First-principles data

Within RPBE, the (001) surface of AcPd2Pb (Pmma) is found to have a carbon adsorption energy calculated with the RPBE functional of 4.08 eV, a RPBE adsorption energy of CH3 of 1.19 eV and a RPBE adsorption energy of C relative to that of CH3 of 2.89 eV.
MgWN2 (R3m, no. 160) was studied in r²SCAN, where its ρ equals 10.02 g/cm³, its ΔE vs. competing phases equals 39 meV atom⁻¹ and its cohesive energy of the solid equals 5.85 eV per atom.
Fe24PoS47 (Pm) was studied in r²SCAN, where its ρ equals 5.14 g/cm³, its ΔE vs. competing phases equals 37 meV atom⁻¹ and its cohesive energy of the solid equals 3.97 eV per atom.
Within the study of a defect in HSE06 (with r2SCAN's lattice and size correction), F on O's site in cubic Sc2O3 (Ia-3) is found to have a HSE06 fluorine donor ionization energy of 0.36 eV, a defect acceptor ionization energy EA − EV calculated with HSE06 of 5.54 eV and a depth of the deepest CTL from the closest band edge (HSE06 hybrid functional) of 0.36 eV.